hexagonal CsMgCl₃ (space group P6₃/mmc), [0001] axis strained uniaxially by -0.75%; PBE; wavenumber of the lowest-lying optical phonon at the Brillouin zone centre (negative if imaginary) 32.32 cm^-1; mean electronic dielectric constant ε_∞ 2.632; orientationally averaged refractive index in the long-wavelength limit 1.622; birefringence Δn (n_e − n_o) 0.017
cubic Al₄Sb₃P (space group P4̄3m), (001) plane strained biaxially by -3%; PBEsol; wavenumber of the lowest-lying optical phonon at the Brillouin zone centre (negative if imaginary) 59.23 cm^-1
Cd2SnGeO6 (space group R3); MACE-MPA-0 (machine-learned potential); wavenumber of the lowest-lying optical phonon at the Brillouin zone centre (negative if imaginary) 97.15 cm^-1
2H-ScCuO2 (space group P63/mmc), +2.4% biaxial strain in the (10-10) plane, other dimensions held; r2SCAN; wavenumber of the lowest-lying optical phonon at the Brillouin zone centre (negative if imaginary) 66.39 cm^-1
ilmenite-type LiTaO₃; PBEsol; wavenumber of the lowest-lying optical phonon at the Brillouin zone centre (negative if imaginary) 115.4 cm^-1
trigonal Ba₂CaSn₃O₉ (space group P3̄m1); rigid-ion Morse (force field); wavenumber of the lowest-lying optical phonon at the Brillouin zone centre (negative if imaginary) -54.18 cm^-1
orthorhombic Ti₃CoPd₂Ge₃ (space group Amm2); MACE-MPA-0 (machine-learned potential); wavenumber of the lowest-lying optical phonon at the Brillouin zone centre (negative if imaginary) 79.83 cm^-1
CuIn2 (space group P-3m1), at 4 GPa; PBEsol; wavenumber of the lowest-lying optical phonon at the Brillouin zone centre (negative if imaginary) 65.46 cm^-1